Simulation summary

Formula & Space group & Method & Average DOS within approximately ±0.2 eV of the Fermi level [states/eV per atom] \\
\hline
CuPd7 & Fm-3m & HSE06 & 1.270 \\